TaW4 (I4/m, No. 87), (100) surface, 7.1 Å film by DFT-PBEsol -> vacuum work function 4.51 eV
AgAl (P4/mmm, No. 123), (110) surface, 10.1 Å film by DFT (r2SCAN) -> vacuum work function 4.38 eV
Rh2Pd13 (P-1, No. 2), (010) surface, 11.6 Å film by DFT-PBEsol -> vacuum work function 5.07 eV
Nb5Al3, (101) slab, about 11 Å thick by DFT-PBEsol -> vacuum work function 4.30 eV
Nb2PtGa3 (P63/mmc, No. 194), (10-10) surface, 4.5 Å film by hybrid DFT (HSE06) -> vacuum work function 4.14 eV
NbW4Mo (Amm2, No. 38), (010) surface, 4.7 Å film by hybrid DFT (HSE06) -> vacuum work function 3.85 eV
BaPd2Sn2 (P4/nmm, No. 129), (100) surface, 4.7 Å film by hybrid DFT (HSE06) -> vacuum work function 3.57 eV
Au2Sb (P63/mmc, No. 194), (11-20) surface, 6.2 Å film by DFT (r2SCAN) -> vacuum work function 4.70 eV
ScPt5Zn4 (P4/mmm, No. 123), (101) surface, 11.4 Å film by DFT (r2SCAN) -> vacuum work function 4.50 eV
MoIr2Co (I4/mmm, No. 139), (100) surface, 5.7 Å film by vdW-DF-cx -> vacuum work function 4.77 eV
Cs2BiF6 (Fm-3m, No. 225), (111) surface, 10.7 Å film by DFT (r2SCAN) -> vacuum work function 5.58 eV
rutile vanadium(IV) oxide (P42/mnm, No. 136), (110) surface, 12.8 Å film by DFT-PBEsol -> vacuum work function 5.41 eV; vs experimental value: VO2 (P21/c): work function = 4.81 eV
Nb4GeSe8 (F-43m, No. 216), (001) surface, 5.2 Å film by DFT-PBEsol (remark: doubtful) -> vacuum work function 4.90 eV
Pt3GeBi5 (P31m), (10-10) surface, 17.1 Å film by hybrid DFT (HSE06) -> vacuum work function 4.18 eV
MnAu6Ag2 (C2/m, No. 12), (100) surface, 8.6 Å film by MS-B86bl -> vacuum work function 4.55 eV
Sc2NiAl4Si2, (001) slab, about 9 Å thick (on the ordered crystal's own axes), with Lu for the outermost Sc by TM (remark: doubtful: the cell isn't fully relaxed) -> vacuum work function 2.91 eV